| Formula | Space group | Functional | Remark | Result |
|---|---|---|---|---|
| Ta3N | C2221, orthorhombic | r²SCAN | - | volume 15 A^3/atom |
| Fm-3m LiCl(100) on I-42d CuGaS2(101), fit 2 | - | r²SCAN+rVV10 with HSE06 band edges | - | valence band discontinuity ΔE_v (positive if higher in LiCl) -2.79 eV; conduction band discontinuity ΔE_c (positive if higher in LiCl) 2.92 eV |
| Zr2Te | P-62m, hexagonal | r²SCAN | - | volume 23 A^3/atom |
| Fd-3m Gd2Ti2O7(110) on I-42d SiO2(100) | - | r²SCAN+rVV10 with HSE06 band edges | 4f levels left out | valence band discontinuity ΔE_v (positive if higher in Gd2Ti2O7) 0.858 eV; conduction band discontinuity ΔE_c (positive if higher in Gd2Ti2O7) -2.48 eV |
| cubic SrO(100)/rhombohedral CdCN2(01-12) interface, fit 2 | - | r²SCAN+rVV10 | - | work of interfacial separation 0.861 J m⁻²; smallest cross-interface atomic separation 2.30 Å; interfacial dipole energy -1.43 eV |
| epsilon-Hf3N2 | - | r²SCAN+rVV10 | - | density 13.60 g/cc; E_hull (compound itself excluded from the hull) -28 meV/atom; E_coh per atom 7.61 eV atom⁻¹; density of states at the Fermi energy 0.25 per eV per atom |
| marcasite-type CuSe2(010)/hexagonal WSe2(0001) interface | - | r²SCAN+rVV10 | this method failed a lab check: work of separation | work of interfacial separation 0.291 J m⁻² |
| cubic CdSe(100)/orthorhombic Ba3P4(110) interface | - | r²SCAN+rVV10 | - | work of interfacial separation 1.14 J m⁻²; smallest cross-interface atomic separation 2.56 Å; interfacial dipole energy 2.67 eV |
| trigonal MgBr2(0001)/cubic GaN(110) interface, fit 3 | - | r²SCAN+rVV10 | - | work of interfacial separation 0.287 J m⁻²; smallest cross-interface atomic separation 3.17 Å; interfacial dipole energy -0.417 eV |
| LaY2BiTa2O12 | P2/c, monoclinic | r²SCAN | - | bulk modulus B_0 146 GPa |
| P6/mmm YGa2(10-11) on Pnma SrSnO3(001) | - | r²SCAN+rVV10 | this method failed a lab check: work of separation | work of interfacial separation 2.31 J m⁻² |
| β-Al0.25In0.25Ga1.5O3/β-Al0.5In0.25Ga1.25O3 on β-Al0.5In0.25Ga1.25O3(−201) | - | a dielectric-dependent hybrid+SOC | - | conduction band discontinuity ΔE_c (positive if higher in β-Al0.5In0.25Ga1.25O3) 0.170 eV; computed band gap E_g of β-Al0.25In0.25Ga1.5O3 5.00 eV; computed band gap E_g of β-Al0.5In0.25Ga1.25O3 5.13 eV |